Computed values

## C16H13NO5S2Se (P21)
r2SCAN+rVV10 results
electron effective mass m*: 8.80 m_0

## Na6PoO6 (R-3)
r²SCAN results
electron effective mass m*: 0.49 m_0

## Rb5AgP2 (P63/mmc)
r2SCAN+rVV10 results
electron effective mass m*: 0.27 m_0

## C16H17NO3S (P-1)
r2SCAN+rVV10 results
electron effective mass m*: 13.00 m_0

## Bi3ScCr2O12 (C2/c)
r²SCAN results
electron effective mass m*: 2.60 m_0

## C5H6Br2S5 (P-1)
r2SCAN+rVV10 results
electron effective mass m*: 1.00 m_0

## BaBeS2 (Ama2)
r²SCAN results
electron effective mass m*: 1.30 m_0

## LiSr2IO6 (Fm-3m)
r²SCAN results
electron effective mass m*: 0.68 m_0

## Bi2B8O15 (P21)
r²SCAN results
electron effective mass m*: 2.00 m_0

## Ba2PrOsO6 (Fm-3m)
r²SCAN results
electron effective mass m*: 0.71 m_0

## CdAmTiSbO7 (Imma)
r²SCAN results
electron effective mass m*: 9.60 m_0

## C12H8ClNO2S2 (P-1)
r2SCAN+rVV10 results
electron effective mass m*: 8.40 m_0

## ThPaSbN2 (I4mm)
r²SCAN results
electron effective mass m*: 0.74 m_0

## CsCaTmCl6 (P312)
r2SCAN+rVV10 results
electron effective mass m*: 3.80 m_0

## PmInSnBr6 (P-31c)
r2SCAN+rVV10 results
electron effective mass m*: 1.90 m_0

## Cu2GaAlSe4 (I-4)
r²SCAN results
electron effective mass m*: 0.14 m_0